Computed values

We ran PBE+D3(BJ) on a freestanding sheet of WMoTe₄ [Pmn2₁] (1 monolayer) and found that its cleavage energy Ecl is 0.58 J/m2.

When a (001)-oriented surface of SrPtIn₂ [Cmcm] (d_slab = 11.8 Å) is calculated with WC, the workfunction is 3.72 eV.